First-principles data

| Compound | Space group | System | Functional | DOS near E_F (about ±0.4 eV) [states/eV per atom] |
|---|---|---|---|---|
| ordered Ge0.125Si0.875 | R-3m, no. 166 | +0.8% biaxial epitaxial strain on (0001), i.e. {111} referred to the cubic parent cell | r2SCAN+D3(BJ) | 0.448 |